First-principles data

Within PBEsol on HSE06 geometries, hafnium incorporated on the germanium sublattice in hexagonal GeO2 (charge +1, spin 1/2, about C1 symmetry, nucleus: Ge with 4 O at 1.73 to 1.76 Å, 3.59 Å from the atom with the most spin) is found to have a nuclear quadrupole coupling constant CQ of ⁷³Ge of -14.7 MHz and an atomic spin population (Voronoi partitioning) of -0.001 electrons.